Calculated properties

Li2TiWO6 (space group P4/m)
functional: HSE06
theoretical bandgap: 2.83 eV